DFT results

formula  system  theory  remark  result
HfI4 adsorbed on α-cristobalite SiO2(101) with 2.4 OSiMe3 and 2.4 OH per nm²  coverage 0.61 per nm², intact  r2SCAN+rVV10  not checked against measurements; distant slab atoms move, so it may depend on the cell's size; one of several forms of this termination  adsorption energy E_ads (negative = exothermic) -0.55 eV
HCl/Cu(111)  -  optB88-vdW//rev-vdW-DF2  the same calculation in rev-vdW-DF2 missed its lab check  E_ads (negative if bound) -0.22 eV
SnCl₄ adsorbed on a β-Si₃N₄(0001) surface terminated with 6.0 NH₂ nm⁻² and 6.0 NH nm⁻²  undissociated, 0.67 molecules/nm²  ωB97M-V//r2SCAN+rVV10  not checked against measurements  adsorption energy E_ads (negative = exothermic) -1.12 eV
Ta(NMe2)5 adsorbed on bare rutile TiO2(110)  coverage 0.87 per nm², intact  RPBE-D3//r2SCAN+rVV10  not checked against measurements; the gap nearly closes, so it's sensitive to the cell and method; depends on the slab's thickness  adsorption energy E_ads (negative = exothermic) -1.21 eV